{"compound": "rhombohedral Hf2SbTe2", "space_group": "R-3m", "method": "r²SCAN+rVV10", "plasma frequency [eV]": 3.39, "rms Fermi velocity [×10⁵ m/s]": 6.19, "resistivity times mean free path [×10⁻¹⁶ Ω m²]": 26.9, "lowest plasma frequency [eV]": 1.50, "highest plasma frequency [eV]": 4.02, "resistivity times mean free path along best axis [×10⁻¹⁶ Ω m²]": 19.3}